rVV10 predicts that Co substituting for Cu in LaCu2Sb2Se2O4 (space group I4/mmm) (1 in 8) has a D(E) averaged from about 0.4 eV below to about 0.4 eV above EF of 0.289 states/eV per atom, a degree of spin polarisation around EF of -4.29 %, a cell spin magnetic moment of 2.768 μB and a max. atomic spin moment ms of 1.914 μB.
PBEsol predicts that orthorhombic Ni₅Cu₃Au (space group Imm2) has a crystallographic density Dx of 10.99 g cm⁻³, a mean nearest-neighbour (NN) spacing of 2.445 Å, a unit-cell parameter a of 3.568 Å, a unit-cell edge length b of 7.592 Å, a length of lattice vector c of 7.594 Å and an average distance from Cu to its 12 nearest neighbors of 2.535 Å.
r²SCAN predicts that rhombohedral MgSc₂Hf (112̄0) (space group R3̄m) (11.1 Å thin film) has a D(E) averaged from about 0.2 eV below to about 0.2 eV above EF of 1.221 states/eV per atom.
N12 predicts that a Zn_Ni center in monoclinic Hf₃Co₇Ni₂ (space group C2/m) (site fraction 1/6) has a D(E) averaged from about 0.4 eV below to about 0.4 eV above EF of 1.201 states/eV per atom, a degree of spin polarisation around EF of -28.07 %, a cell spin magnetic moment of 15.57 μB and a max. atomic spin moment ms of 0.887 μB.